Calculations on NaIrSe2 (No. 160) (on the lattice of NaIrS2) with DFT (LDA) yield a calculated smallest direct gap of 0.571 eV.

Calculations on In2Ga3BAs6 (No. 25) with DFT-PBEsol yield an elastic Debye temperature of 305.1 K.

Calculations on Ga4NP2As (Cm) (+2.4% biaxial strain in the (001) plane) with hybrid DFT (HSE06) yield a calculated smallest direct gap of 0.493 eV.

With hybrid DFT (HSE06), we obtain for TiCu2Al (No. 216) (remark: without LO-TO splitting) a top optical phonon of 349 cm-1.

Calculations on MoP2 (No. 12) with DFT (r2SCAN) yield a mean distance from the Mo site to its 8 nearest neighbours of 2.526 Å.

Calculations on Li2AuAs (No. 194) with DFT-PBEsol yield a density of states within about 0.2 eV of the Fermi level of 0.071 states/eV per atom, a shear modulus (Hill average) of 26.45 GPa, a Young's modulus (Hill average) of 68.91 GPa, an elastic constant C11 of 138.1 GPa, an elastic constant C12 of 84.68 GPa and an elastic constant C13 of 11.94 GPa.

With DFT (LDA), we obtain for Sn2PtSe6 (P-31m) (+1.5% biaxial strain in the (0001) plane) a lowest optical phonon at the zone centre (negative if imaginary) of 51.76 cm⁻¹.

With rVV10, we obtain for GeSe2 (No. 166) (remark: without LO-TO splitting) a top optical phonon of 244 cm-1.

Calculations on 2H-AlP (+2% biaxial strain in the (0001) plane) with DFT (LDA) yield a calculated band gap of 1.63 eV. Experiment gives unstrained AlP (cubic, F-43m) a band gap of 2.42 eV.

Calculations on CaCd2ZnSe4 (R3m) (at 1 GPa) with hybrid DFT (HSE06) yield a calculated smallest direct gap of 1.808 eV.

Calculations on CaZn2H3O3F3 (No. 8) with DFT (r2SCAN) yield an energy of formation of -2.13 eV/atom.

Calculations on LiSeAsS (Pm) with DFT (r2SCAN) yield a bulk modulus of 32 GPa.